Within PBEsol, Pt2SeO (P4/mmm) is found to have a DOS within ~0.2 eV of E_F of 0.607 states/eV per atom, an average v_F of 7.276 10⁵ m/s, a C11 of 205.2 GPa, a C12 of 204.3 GPa, a C13 of 100.4 GPa and a C33 of 366.8 GPa.
Ag2InGaO4 (P-31m) was studied in PBEsol, where its calculated band-gap energy equals 0.44 eV.
Within PBEsol, TiC (P-6m2) (on the lattice of MoC) (remark: doubtful) is found to have an average v_F of 2.961 10⁵ m/s.
Sr2SnGeO6 (C2/m) was studied in r2SCAN, where its m_e* equals 0.30 m0.
Ba2InO4 (I4/mmm) was studied in HSE06, where its mean atomic volume equals 16.8 A^3/atom.
Ti3Ga4 (Immm) (-1% uniaxial strain along [100]) was studied in PBEsol, where its mean atomic volume equals 15.4 A^3/atom.
Within LDA, beta-Li3N is found to have a hole conductivity effective mass (directional harmonic mean) of 1.202 m0.
Within DD-r²SCANH, GdSH (P-6m2) is found to have a calculated band-gap energy of 2.20 eV.
Y6As5S (C2/m) was studied in LDA, where its DOS within ~0.4 eV of E_F equals 0.175 states/eV per atom.
Within AM05, Hf2TaTiCr8 (P-4m2) is found to have a ΔE_f of -0.11 eV atom⁻¹.
InGa2Y3N6 (Amm2) was studied in r2SCAN, where its crystallographic density D_x equals 5.600 g/cm³, its average nearest-neighbor distance equals 2.160 Å, its cell parameter a equals 4.753 Å, its unit cell dimension b equals 3.802 Å, its cell length c equals 19.86 Å and its average Y-site bond length (first coordination sphere) equals 2.234 Å.
Within PBEsol+DMFT, Ru4IrCo (P3m1) (-2.4% uniaxial strain along [11-20]) is found to have a largest screened d-shell local moment in the paramagnetic phase of 0.532 μB, a largest unscreened (instantaneous) d-shell local moment of 1.583 μB and a quasiparticle mass enhancement factor m*/m_b of 1.454.